Formula  Space group  Functional  Volume per atom [A^3/atom]
Ni7PdIn4  P-6m2, hexagonal  r²SCAN  14.2